Simulation summary

| Compound | System | Method | Remark | Change in work function on coating [eV] |
|---|---|---|---|---|
| bare TiN(100) | ordered monolayer of the phosphonic acid C4H11O3P (R-PO(OH)2 → RPO3* + H2, R = butyl), 3.74 molecules per nm², 1 per cell | BEEF-vdW on rev-vdW-DF2 geometries | this kind of calculation missed its lab check; such changes were mostly too negative | 0.77 |